First-principles data

## yttrium lead oxide Y<sub>5</sub>Pb<sub>2</sub>O<sub>12</sub> (C2/m)
MACE-MPA-0 (machine-learned potential) results
formation energy: -2.71 eV/atom

## ScIn4GaN6 (C2/m)
DFT (r2SCAN) results
formation energy: -0.30 eV/atom